Simulation summary

Compound	Space group	Method	Softest optical mode frequency at q = 0 (negative if unstable) [cm^-1]
Pd₂Te₂SeS	P3m1	rVV10	39.71
Cu5Sb	C2/m	PBEsol	97.60